First-principles data

With PBEsol, we obtain for brunogeierite (GeFe2O4) (-0.75% (111) biaxial strain) (remark: doubtful) a lattice strain Δd/d_0 of the (111) planes of 1.005 %.